Computed values

## TlRhO2 (space group P21/m)
r2SCAN+rVV10 shifted to the HSE06 gap results
refractive index n (λ → ∞): 3.18
optical dielectric constant: 10.1
index of refraction n for 589 nm light: 3.83
optical birefringence (λ → ∞): 0.481
589 nm birefringence: 0.850
direct optical absorption onset E_onset at 1 μm⁻¹: 1.41 eV

## TlAg2RuCl8 (space group P2/m)
r2SCAN+rVV10 shifted to the HSE06 gap results
refractive index n (λ → ∞): 2.41
optical dielectric constant: 5.83
index of refraction n for 589 nm light: 3.08
optical birefringence (λ → ∞): 0.369
589 nm birefringence: 1.368
direct optical absorption onset E_onset at 1 μm⁻¹: 1.89 eV

## C12H21NO4 (space group P1)
r2SCAN+rVV10 shifted to the HSE06 gap results
refractive index n (λ → ∞): 1.57
optical dielectric constant: 2.45
index of refraction n for 589 nm light: 1.58
optical birefringence (λ → ∞): 0.020
589 nm birefringence: 0.021
Abbe number V_d: 65

## cesium strontium vanadium chloride (Cs2SrVCl6) (space group Fm-3m)
r2SCAN+U+rVV10 shifted to the HSE06 gap results
refractive index n (λ → ∞): 1.70
optical dielectric constant: 2.88
index of refraction n for 589 nm light: 1.72
Abbe number V_d: 46
direct optical absorption onset E_onset at 1 μm⁻¹: 5.27 eV
calculated offset of the absorption onset above the band gap: 0.96 eV

## CaBi4Si3O13 (space group P6_3)
r2SCAN shifted to the HSE06 gap results
refractive index n (λ → ∞): 2.05
optical dielectric constant: 4.19
index of refraction n for 589 nm light: 2.10
optical birefringence (λ → ∞): 0.030
589 nm birefringence: 0.037
Abbe number V_d: 29

## CdB3O3(OH)5·H2O (space group P-1)
r2SCAN+rVV10 shifted to the HSE06 gap results
refractive index n (λ → ∞): 1.58
optical dielectric constant: 2.51
index of refraction n for 589 nm light: 1.59
optical birefringence (λ → ∞): 0.051
589 nm birefringence: 0.051
Abbe number V_d: 81

## Na2LuWO4(PO4) (space group Ibca)
r2SCAN shifted to the HSE06 gap results
refractive index n (λ → ∞): 1.72
optical dielectric constant: 2.95
index of refraction n for 589 nm light: 1.74
optical birefringence (λ → ∞): 0.038
589 nm birefringence: 0.040
Abbe number V_d: 49

## potassium copper chromium chloride (KCuCrCl6) (space group C2)
r2SCAN+U+rVV10 shifted to the HSE06 gap results
refractive index n (λ → ∞): 1.79
optical dielectric constant: 3.21
index of refraction n for 589 nm light: 1.84
optical birefringence (λ → ∞): 0.126
589 nm birefringence: 0.159
Abbe number V_d: 19

## calcium titanium oxide (Ca3Ti2O7) (space group Cmcm)
r2SCAN shifted to the HSE06 gap results
refractive index n (λ → ∞): 2.12
optical dielectric constant: 4.49
index of refraction n for 589 nm light: 2.19
optical birefringence (λ → ∞): 0.047
589 nm birefringence: 0.050
Abbe number V_d: 22
observed: Ca3Ti2O7 (Cmc21): refractive index = 2.22 (at 589 nm, in the basal plane)

## Ag2HgSnS4 (space group Pmn21)
r2SCAN+rVV10 shifted to the HSE06 gap results
refractive index n (λ → ∞): 2.68
optical dielectric constant: 7.17
index of refraction n for 589 nm light: 2.74
optical birefringence (λ → ∞): 0.069
589 nm birefringence: 0.171
direct optical absorption onset E_onset at 1 μm⁻¹: 1.10 eV

## silver chromium fluoride (Ag3CrF6) (space group R-3c)
r2SCAN+U shifted to the HSE06 gap results
refractive index n (λ → ∞): 1.67
optical dielectric constant: 2.79
index of refraction n for 589 nm light: 1.69
optical birefringence (λ → ∞): 0.022
589 nm birefringence: 0.024
Abbe number V_d: 39

## Na2CO3·10H2O (space group Cc)
r2SCAN+rVV10 shifted to the HSE06 gap results
refractive index n (λ → ∞): 1.44
optical dielectric constant: 2.07
index of refraction n for 589 nm light: 1.45
optical birefringence (λ → ∞): 0.033
589 nm birefringence: 0.035
Abbe number V_d: 78
observed: refractive index = 1.425 (natron, at 589 nm)

## NaCdVO4 (space group Cmcm)
r2SCAN shifted to the HSE06 gap results
refractive index n (λ → ∞): 1.94
optical dielectric constant: 3.74
index of refraction n for 589 nm light: 1.98
optical birefringence (λ → ∞): 0.084
589 nm birefringence: 0.095
Abbe number V_d: 27

## CaZnPBr (space group R-3m)
r2SCAN+rVV10 shifted to the HSE06 gap results
refractive index n (λ → ∞): 2.46
optical dielectric constant: 6.03
index of refraction n for 589 nm light: 2.64
optical birefringence (λ → ∞): 0.094
589 nm birefringence: 0.150
direct optical absorption onset E_onset at 1 μm⁻¹: 2.95 eV

## lithium manganese titanium sulfide (Li2MnTi2S6) (space group C2/m)
r2SCAN shifted to the HSE06 gap results
refractive index n (λ → ∞): 3.29
optical dielectric constant: 10.8
index of refraction n for 589 nm light: 3.19
optical birefringence (λ → ∞): 1.031
589 nm birefringence: 0.641
direct optical absorption onset E_onset at 1 μm⁻¹: 1.08 eV

## calcium bismuth oxide (CaBiO3) (space group P2_1/c)
r2SCAN shifted to the HSE06 gap results
refractive index n (λ → ∞): 2.40
optical dielectric constant: 5.74
index of refraction n for 589 nm light: 3.03
optical birefringence (λ → ∞): 0.104
589 nm birefringence: 0.260
direct optical absorption onset E_onset at 1 μm⁻¹: 2.26 eV

## bismuth iron aluminum oxide (Bi2FeAlO6) (space group R3)
r2SCAN+U shifted to the HSE06 gap results
refractive index n (λ → ∞): 2.34
optical dielectric constant: 5.50
index of refraction n for 589 nm light: 2.44
optical birefringence (λ → ∞): 0.066
589 nm birefringence: 0.085
Abbe number V_d: 18

## NaMoO3(IO3) (space group P2_1)
r2SCAN shifted to the HSE06 gap results
refractive index n (λ → ∞): 2.01
optical dielectric constant: 4.03
index of refraction n for 589 nm light: 2.07
optical birefringence (λ → ∞): 0.140
589 nm birefringence: 0.157
Abbe number V_d: 21

## Fe2(SeO4)3 (space group R-3)
r2SCAN+U shifted to the HSE06 gap results
refractive index n (λ → ∞): 1.83
optical dielectric constant: 3.33
index of refraction n for 589 nm light: 1.88
optical birefringence (λ → ∞): 0.001
589 nm birefringence: 0.001
Abbe number V_d: 21

## sodium protactinium chloride (NaPaCl6) (space group R-3)
r2SCAN+rVV10 shifted to the HSE06 gap results
refractive index n (λ → ∞): 1.80
optical dielectric constant: 3.25
index of refraction n for 589 nm light: 1.85
optical birefringence (λ → ∞): 0.000
589 nm birefringence: 0.001
Abbe number V_d: 25

## cesium iron gold bromide (CsFe2AuBr8) (space group C2/m)
r2SCAN+U+rVV10 shifted to the HSE06 gap results
refractive index n (λ → ∞): 2.00
optical dielectric constant: 3.99
index of refraction n for 589 nm light: 2.30
optical birefringence (λ → ∞): 0.120
589 nm birefringence: 0.316
direct optical absorption onset E_onset at 1 μm⁻¹: 2.22 eV

## Ga2SeS2 (space group I41md)
r2SCAN+rVV10 shifted to the HSE06 gap results
refractive index n (λ → ∞): 2.31
optical dielectric constant: 5.35
index of refraction n for 589 nm light: 2.42
optical birefringence (λ → ∞): 0.013
589 nm birefringence: 0.007
Abbe number V_d: 17

## RbCaPuCl6 (space group P-31c)
r2SCAN+rVV10 shifted to the HSE06 gap results
refractive index n (λ → ∞): 1.59
optical dielectric constant: 2.52
index of refraction n for 589 nm light: 1.60
optical birefringence (λ → ∞): 0.022
589 nm birefringence: 0.024
Abbe number V_d: 55

## Y(HF)(BF4)2F (space group P2_1/m)
r2SCAN shifted to the HSE06 gap results
refractive index n (λ → ∞): 1.40
optical dielectric constant: 1.96
index of refraction n for 589 nm light: 1.40
optical birefringence (λ → ∞): 0.009
589 nm birefringence: 0.009
Abbe number V_d: 130